| Crystal | Space group | System | Functional | Remark | Cl 2p core-level shift with respect to Cl_C in the +3 charge state [eV] | Initial-state contribution to the Cl 2p core-level shift relative to substitutional Cl on the C site in charge state +3 [eV] | Final-state relaxation contribution to the Cl 2p BE shift (reference: Cl on the C sublattice at charge +3) [eV] |
|---|---|---|---|---|---|---|---|
| 4H-SiC | P63mc | Be on Si's site next to Cl on C's site, 4H polytype, charge -1, on the Si site with 4 C at 1.88 to 1.89 Å and the C site with 4 Si at 1.88 to 1.90 Å, atom: Cl with 3 Si at 2.20 to 2.64 Å and 1 Be at 2.22 Å, part of the defect | r²SCAN ΔSCF | such values missed their lab check, which had only other elements | -2.30 | -2.44 | 0.14 |